Within r2SCAN + SOC, Zr<sub>3</sub>Fe<sub>5</sub>Co<sub>3</sub>Al (space group R3m, #160) is found to have a magnetocrystalline anisotropy energy per unit volume of -0.48 MJ/m³ and a magnetocrystalline anisotropy (MCA) of -0.063 meV per magnetic atom.